Simulation summary

[PET-OMat-S (machine-learned potential)] hafnium vanadium hydride (HfV₂H₄) (I4₁/a, No. 88): average volume per atom = 8.2 Å³ per atom
[DFT (PBEsol)] AuCu₂Sn₃ intermetallic (C2/m, No. 12): average volume per atom = 19.7 Å³ per atom
[DFT (PBE)] gallium aluminum sulfide (GaAlS₃) (C2/m, No. 12): average volume per atom = 19.5 Å³ per atom
[SevenNet-0 (machine-learned potential)] barium strontium hafnium oxide (BaSrHf₂O₆) (P4/mmm, No. 123): average volume per atom = 14.5 Å³ per atom